indium zinc oxide (amorphous, 1 In per 3 Zn), O atom (bonded to 2 In and 2 Zn at 1.97 to 2.18 Å) (the lower in coupling of 2 such), defect-free, quenched sample 3 by r2SCAN with semicore states (remark: such values missed their lab check; a learned potential made the glass) → quadrupole coupling C_Q of ¹⁷O -1.59 MHz